Computed values

Task: estimate the r2SCAN ΔSCF on r2SCAN+rVV10 geometries result for an N atom (bonded to 3 H, and to Si of the surface; donating 2 H bonds to N) of intact adsorbed NH3 on pristine β-Si₃N₄(0001) (surface coverage 0.67 nm⁻²) (remark: its lab check passed, but had no case like this; the surface is metastable, as it has a lower form).
Answer: N 1s XPS peak position on a binding-energy scale zeroed at the adsorbate-free surface's vacuum level and calibrated with one measured line 406.34 eV, N 1s BE shift from the substrate signal 3.70 eV, N 1s core-level shift excluding final-state screening, relative to the same line of the substrate 2.56 eV and final-state relaxation term in BE(N 1s) − BE(substrate N 1s) 1.14 eV

Task: estimate the r2SCAN ΔSCF on r2SCAN+rVV10 geometries result for a surface N atom (bonded to 2 H and Al, and to Al of the adsorbate; donating 2 H bonds to N; level with the adsorbate-free surface's top heavy atom) beside the adsorbed product of the step N-H* + AlMe2Cl → N-AlMeCl* + CH4 on AlN(101̄0) surface with every topmost Al capped by one NH₂ and every topmost N by one H (surface coverage 1.08 nm⁻²) (remark: its lab check passed, but had no case like this; the product may have lower forms).
Answer: N 1s XPS peak position on a binding-energy scale zeroed at the adsorbate-free surface's vacuum level and calibrated with one measured line 402.77 eV, N 1s BE shift from the substrate signal 1.90 eV, N 1s core-level shift excluding final-state screening, relative to the same line of the substrate 0.87 eV and final-state relaxation term in BE(N 1s) − BE(substrate N 1s) 1.03 eV